{"formula": "beta-TaNO", "sg": "P2₁/c", "case": "uniaxial strain ε = +3% along [100]", "xc": "HSE06@PBE", "calculated electronic band gap [eV]": 3.36, "expt.": "unstrained TaNO (P21/c): band gap 2.5 eV"}
{"formula": "GeGa₂Sb₂Te₇", "sg": "P3m1", "xc": "GGA-PBE", "average DOS within approximately ±0.4 eV of the Fermi level [states/eV per atom]": 0.350}